Q: What does HSE06 on r²SCAN+rVV10 geometries give for the 6-cation-layer rutile (P42/mnm) TiO2(101) slab in vacuum (bare slab subjected to a biaxial strain of +2%) (remark: not checked against measurements; these methods wrongly put other TiO2 phases below rutile)?
A: The energy relative to the bulk rutile (P42/mnm) phase without strain is 317.1 meV per cation and the energy of the equally strained crystal that it was cut from relative to the bulk rutile (P42/mnm) phase without strain is 33.6 meV per cation.